DFT results

magnesium copper oxide (MgCu2O4) [I41/a, No. 88] / DFT (r2SCAN) (remark: without LO-TO splitting) / top optical phonon: 708 cm-1
CuCdAlTe3 [Cm] / WC / volume: 29.3 Å³/atom
Au5Al [P4/mmm], on the lattice of Pt5Al / DFT (r2SCAN) / mean distance to the nearest neighbour: 2.694 Å / mean distance from the Au site to its 12 nearest neighbours: 2.788 Å
Na3CrMo2O6 [C2/m] / hybrid DFT (HSE06) (remark: not the ground state) / energy of formation: -1.73 eV/atom
Mg3ZnSe4 [R-3m] / DFT (LDA) / computed band gap: 0.64 eV
radium gold indium oxide (Ra2AuInO4) [P4/mmm, No. 123], biaxial ε∥ = +0.75%, (110) plane / r2SCAN+D3(BJ) / energy relative to the unstrained cell: 1.249 meV/atom / mean in-plane stress, positive in tension: 1.396 GPa
BSiPN4 [R3, No. 146] / DFT-PBEsol / elastic constant C13: 110.1 GPa / elastic constant C33: 356.9 GPa / elastic constant C44: 36.57 GPa / Poisson's ratio (Hill average): 0.320 / longitudinal speed of sound in a polycrystal: 11.41 km/s / transverse speed of sound in a polycrystal: 5.868 km/s
ZnCuSn2P3Sb [P1] / PET-OMAD-S (machine-learned potential) / energy of formation: -0.04 eV/atom
CoFeMn2Ba2P4 [C222, No. 21] / rev-vdW-DF2 (remark: doubtful: it includes the strain energy of another functional's geometry) / energy of mixing from BaMnCoP2 and BaMnFeP2 in the I-4m2 structure: -39.20 meV/atom
scandium copper tin sulfide (ScCuSnS3) [P21/m, No. 11] / PET-OMAD-S (machine-learned potential) / bulk modulus: 49 GPa
W2Nb2CN3 [Pmm2, No. 25] / PET-OMAD-S (machine-learned potential) / bulk modulus: 326 GPa
mercury(II) cyanamide [R-3m, No. 166] / DFT-PBEsol (remark: without LO-TO splitting) / top optical phonon: 1972 cm-1
alpha-zirconium monosilicide [Pnma, No. 62] / LAK / density of states within about 0.2 eV of the Fermi level: 0.225 states/eV per atom
CsH2N [P21/m] / TPSSh / computed smallest direct gap: 3.214 eV
rubidium potassium iodide (Rb2KI3) [P-3m1, No. 164] / PET-MAD-S 1.6 (machine-learned potential) / energy of formation: -1.85 eV/atom
Ti-Ga compound Ti3Ga [Pm-3n, No. 223] / SG4 / energy of formation: -0.36 eV/atom
Hg3MgS2Te2 [Amm2, No. 38] / hybrid DFT (HSE06) / volume: 29.8 Å³/atom
Ti6N [Cmmm] / HSE12 / computed band gap: 0.00 eV
calcium manganese nitride (Ca2MnN2) [C2/m, No. 12] / DFT-PBEsol (remark: without LO-TO splitting) / top optical phonon: 699 cm-1
Tl2MgCaBrCl5 [P1, No. 1], at a pressure of 4 GPa / DFT-PBEsol / longest distance from Ca to its first shell of neighbours: 2.782 Å / change in volume: -9.357 %
TiSeTe [P-3m1, No. 164], in the HfSeTe lattice / BEEF-vdW / lowest optical phonon at the zone centre (negative if imaginary): -49.02 cm⁻¹
magnesium yttrium fluoride (MgY2F8) [C2/m, No. 12] / hybrid DFT (HSE06) / computed band gap: 9.58 eV
Cd2Ag2K2Se3S [P1, No. 1] / DFT (r2SCAN) / hole mass (harmonic mean over directions): 0.925 m_e / highest zone-centre vibration of the computed cell: 318.9 cm⁻¹
gold zinc tin sulfide (Au2ZnSnS4) [I-42m, No. 121] / PET-OMAD-S+D3(BJ) (machine-learned potential) / energy of formation: -0.28 eV/atom
Ti-Zn-Bi compound TiZnBi [I4/mmm, No. 139], +1.8% shear deformation between [110] and [001] / DFT (r2SCAN) (remark: without LO-TO splitting) / top optical phonon: 262 cm-1
ordered Sn0.75Si0.25O2 [R-3, No. 148] / DFT-PBEsol / bulk modulus: 234 GPa
Mg-Zr-Ir compound Mg3ZrIr4 [Im-3m, No. 229] / DFT (r2SCAN) / density of states within about 0.2 eV of the Fermi level: 0.279 states/eV per atom
ZrNb3S5Te3 [P3m1, No. 156] / BEEF-vdW / computed band gap: 0.00 eV
Nb-V-In compound NbV5In2 [I4/mmm, No. 139] / HISS / density of states within about 0.4 eV of the Fermi level: 0.500 states/eV per atom / highest zone-centre vibration of the computed cell: 304.3 cm⁻¹ / energy of mixing from Nb3In and V3In in the P4/mmm structure: 65.76 meV/atom
Ta-Mo-Ru-Au compound TaMoRu2Au2 [Amm2, No. 38] / HISS / density of states within about 0.4 eV of the Fermi level: 0.385 states/eV per atom
Zn3CdS3Se [Pmm2, No. 25] / DFT-PBEsol / energy of formation: -0.72 eV/atom
Ta-W-Pd compound TaWPd2 [P4mm, No. 99] / DFT (r2SCAN) / lowest optical phonon at the zone centre (negative if imaginary): 67.69 cm⁻¹